Simulation summary

We ran r2SCAN+rVV10 on an inhibitor layer of butyltrihydroxysilane (bound by Si(nBu)(OH)3 → SiC4H11O3* + ½ H2) on bare Ru(0001) (1.57 nm² cell, 0.6 molecules per nm²) and found that its vdW surface coverage fraction is 0.27, its largest opening diameter is 8.8 Å and its ⟨z_top⟩ of the adsorbed molecules relative to the surface is 4.6 Å. When AlMe3 adsorbed on Si(111) with one H on each top Si atom (not dissociated, surface concentration 0.87E14 cm-2) is calculated with RPA@PBEsol//r2SCAN+rVV10 (remark: not checked against measurements; counts from the monomer, though the vapour can be largely dimers), the E_ads (negative for stable adsorption) is -0.30 eV. We ran DFT (r2SCAN) on an In atom (neighbours O at 2.02, 2.04, 2.08 and 2.14 Å; nearest metal In at 3.33 Å; 2.19 Å from the defect) at an O vacancy (charge +2; the missing O was bonded to 4 In; nearest metals In at 2.1 Å, In at 2.2 Å, In at 2.9 Å, In at 3.0 Å and In at 3.9 Å) in amorphous In2O3 (remark: such values missed their lab check, which had only other elements; a learned potential made the glass) and found that its ¹¹⁵In nuclear quadrupole coupling constant (C_Q) is 298 MHz and its η (EFG) is 0.59. When a shorted capacitor of tetragonal (P4mm) PbTiO3 (001) between SrO-ended SrRuO3(001) electrodes (17 cation planes thick, ending in TiO2, cubic perovskite SrRuO3 strained to fit the film, abrupt single-domain model, with Zr in place of all the outermost cations at its top interface, polarized toward the top interface, planes counted from the interface that the polarization points away from) is calculated with r2SCAN+rVV10 (remark: not checked against measurements), the average atoms-in-molecules (AIM) charge per cation in cation layer 1 is 2.30 e, the average atoms-in-molecules (AIM) charge per cation in cation layer 2 is 1.44 e, the average atoms-in-molecules (AIM) charge per cation in cation layer 3 is 2.31 e, the average atoms-in-molecules (AIM) charge per cation in cation layer 4 is 1.44 e, the average atoms-in-molecules (AIM) charge per cation in cation layer 5 is 2.31 e and the average atoms-in-molecules (AIM) charge per cation in cation layer 6 is 1.44 e. We ran HSE06 ΔSCF on r2SCAN geometries on the O atom (of those within 4 Å) whose 1s level changes most at an O vacancy (charge +2) in a-In–Ga–Zn–O with cation ratio In:Ga:Zn = 2:1:2 (remark: not checked against measurements; a learned potential made the glass; without the cell's charged background, about 0.2 eV higher per unit of positive charge; some sites include a lasting rearrangement of the glass) and found that its avg. ΔBE(O 1s) (16 sites, vs. mean O BE of the defect-free film) is 0.28 eV, its O 1s core-level binding energy shift relative to the O average in the defect-free film (minimum over 16 sites) is -0.76 eV and its highest of 16 site-resolved oxygen 1s binding-energy shifts, with the oxygen mean in the defect-free film taken as zero is 0.92 eV. When the bimolecular gas-phase abstraction step CH3 + IrF6 → CH3F + IrF5 is calculated with ωB97X-D3(BJ) (remark: a ground state's spin is unsure), the ΔS of reaction at 1 bar and 298 K is 41.5 J/(mol K) and the ZPE contribution to the enthalpy of reaction is 15.6 kJ/mol. We ran DFT-LDA on Be-substituted rocksalt MgO (4 Be_Mg per 16-f.u. cell) (one quasi-random cell, (111) film at +1% biaxial strain, space group P1, pseudocubic axes a ≤ b ≤ c, single domain at 0 K and fixed strain) (remark: not checked against measurements; for one orientation of the dopants; r2SCAN+rVV10 misses the rise in permittivity seen in real (Be,Mg)O films) and found that its large-signal out-of-plane permittivity over ±1 MV/cm is 9.32, its induced polarization along the film normal at E = 1 MV/cm is 0.74 μC/cm2 and its electrostatic energy density stored at 1 MV/cm along the film normal is 0.37 J/cm³. We ran RPBE//rev-vdW-DF2 on cyclo-CH2CH2CH2CH2CH2 adsorbed on Ir(111) (remark: the same calculation in rev-vdW-DF2 missed its lab check) and found that its adsorption energy (negative values indicate binding) is 0.38 eV and its E_f (vs. CH4(g), H2(g)) is 4.49 eV.